Calculated properties

compound & space group & case & method & remark & result & experimental value \\
\hline
rhombohedral NiRh$_4$Si$_2$ & R-3m, #166 & - & GGA-PBEsol & - & elastic stiffness coefficient c$_{33}$ 371.2 GPa; elastic stiffness coefficient c$_{44}$ 101.6 GPa; ν$_{VRH}$ 0.326; speed of sound (longitudinal, polycrystalline) 6.198 km/s; transverse acoustic velocity v$_T$ in polycrystalline form 3.148 km/s; Θ$_D$ (elastic) 445.4 K & - \\
Ge3SeTe2 & I4/mmm & - & GGA-PBEsol & - & incompressibility 59 GPa & - \\
orthorhombic CaSrBa$_2$P$_2$O & Cmme, #67 & - & AM05 & - & electron band mass 0.19 m_e & - \\
Ti₂CoRuSi₂ & R3m, #160 & - & vdW-DF-cx & - & density of electronic states g(E) within roughly 0.2 eV on either side of the Fermi level 0.701 states/eV per atom & - \\
Sr4CaCu & P4/mmm & - & HSE06 hybrid DFT & - & incompressibility 15 GPa & - \\
Ti6AgIn & Pm-3 & at 1.5 GPa & GGA-PBEsol & - & V/N 16.6 Å^3/atom & - \\
monoclinic ordered Hg$_{0.6}$Zn$_{0.4}$Se & Cm, #8 & - & PET-MAD-S 1.6 (machine-learned potential) & without LO-TO splitting & highest phonon wavenumber at q = 0 (without LO–TO splitting) 209 cm^-1 & - \\
orthorhombic PtRhFeV & Pmmm, #47 & - & GGA-PBEsol & doubtful & longest V–neighbour distance in the first coordination sphere 2.669 angstrom & - \\
Ca2InSbO6 & R3 & - & GGA-PBEsol & - & electron band mass 0.41 m_e & - \\
monoclinic ordered BiSbSe$_{0.5}$Te$_{2.5}$ & Cm, #8 & +4.5% shear strain between [100] and [010] & rev-vdW-DF2 & - & strain-induced change in total energy 5.578 meV per atom; shear stress component 1.204 GPa & - \\
rhombohedral WHfS$_3$Se & R3m, #160 & on the lattice of TiWS3Se & DFT-LDA & - & density of electronic states g(E) within roughly 0.2 eV on either side of the Fermi level 0.216 states/eV per atom & - \\
cubic YNaTlCsCl$_6$ & F-43m, #216 & - & DFT-LDA & doubtful & hole effective mass m$_h$* harmonically averaged over directions 1.567 m_e & - \\
LiNbO3-type MgTiO3 & R3c & +1% biaxial strain in the (0001) plane & AM05 & - & computed minimum direct band gap 3.639 eV & unstrained MgTiO3 (geikielite, R-3): band gap = 3.7 eV \\
tetragonal Ag$_9$Cr$_2$Ti & P4/mmm, #123 & on the lattice of TiCr2Pt9 & MACE-MPA-0 (machine-learned potential) & - & incompressibility 205 GPa & - \\
rhombohedral VIn$_3$O$_7$ & R3m, #160 & +2% biaxial strain in the (0001) plane, other dimensions held & HSE06 hybrid DFT & - & average nearest-neighbor distance 1.908 angstrom; shortest center-to-vertex distance in the In coordination polyhedron 2.078 angstrom; longest In–neighbour distance in the first coordination sphere 2.309 angstrom & - \\
Cd2InSbO6 & R3 & - & r2SCAN meta-GGA & - & V/N 12.6 Å^3/atom & - \\
tetragonal Cu$_2$BaO$_2$ & I4$_1$/amd, #141 & on the lattice of SrCu2O2 & r²SCAN+D4 & - & computed minimum direct band gap 1.603 eV & - \\
tetragonal Al$_2$Ir$_3$Mo & P4/mmm, #123 & - & PET-MAD-S 1.6 (machine-learned potential) & - & G$_{VRH}$ 131.8 GPa; E$_{VRH}$ 330.6 GPa; elastic stiffness coefficient c$_{11}$ 425.9 GPa; elastic stiffness coefficient c$_{12}$ 81.67 GPa; elastic stiffness coefficient c$_{13}$ 176.5 GPa; elastic stiffness coefficient c$_{33}$ 296.4 GPa & - \\
Z-phase CrNbN & - & +1.6% biaxial strain in the (100) plane & SOGGA & - & density of electronic states g(E) within roughly 0.2 eV on either side of the Fermi level 0.369 states/eV per atom; strain-induced change in total energy 9.073 meV per atom; average in-plane normal stress (+ tensile, − compressive) 8.539 GPa & - \\
trigonal Mg$_4$Cd$_2$S$_5$Se & P3m1, #156 & - & HSE06 hybrid DFT & - & computed bandgap energy 2.28 eV & - \\
monoclinic C$_8$H$_6$O$_2$ & P2$_1$/c, #14 & - & HSE06+D3(BJ) & - & formation energy per atom -0.13 eV/atom & - \\
AlIn2N2P & P3m1 & +3.38% shear strain between [11-20] and [1-100] & TM & - & density of electronic states g(E) within roughly 0.2 eV on either side of the Fermi level 0.108 states/eV per atom & - \\
tetragonal Ta$_4$BaC$_6$ & P4/mmm, #123 & +1% uniaxial strain along [110] & CHGNet 0.3.0 (machine-learned potential) & - & V/N 15.2 Å^3/atom & - \\
CoIn4 & Im-3m & - & PBEsol+SOC & - & density of electronic states g(E) within roughly 0.2 eV on either side of the Fermi level 0.805 states/eV per atom; highest spin moment of any atom 0.784 μB; maximum absolute local orbital moment 0.081 μB & - \\
monoclinic LuLa$_2$Mg$_3$N$_3$O$_3$ & C2/m, #12 & - & AM05 & - & computed bandgap energy 0.91 eV & - \\
tetragonal ordered Cd$_{0.5}$Mg$_{0.5}$S & I-42d, #122 & - & GGA-PBEsol & - & computed minimum direct band gap 2.105 eV & - \\
triclinic C$_6$H$_{10}$N$_4$O & P-1, #2 & - & HSE06+D3 & - & computed bandgap energy 5.12 eV & - \\
cubic silicon tetrahydride (SiH$_4$) & I-43m, #217 & - & PET-OMat-S+D3(BJ) (machine-learned potential) & - & elastic stiffness coefficient c$_{11}$ 8.60 GPa; elastic stiffness coefficient c$_{12}$ 8.31 GPa; elastic stiffness coefficient c$_{44}$ 9.10 GPa & - \\
Ni5In3 & Cmmm & +0.8% biaxial strain in the (010) plane & GGA-PBEsol & - & V/N 13.8 Å^3/atom & - \\
trigonal ordered GeCdSe$_{0.5}$Te$_{1.5}$ & P3m1, #156 & - & DFT-LDA & - & density of electronic states g(E) within roughly 0.2 eV on either side of the Fermi level 0.217 states/eV per atom & - \\
KrF3 & P21/c & - & rSCAN & doubtful & electron band mass 3.17 m_e & - \\
RhNi4 & I4/mmm & +2% biaxial strain in the (001) plane & PBEsol+DMFT & - & highest long-lived on-site d-electron moment in the paramagnetic (PM) phase 0.346 μB; largest unscreened (instantaneous) d-shell local moment 1.263 μB; quasiparticle mass enhancement 1/Z 2.075 & - \\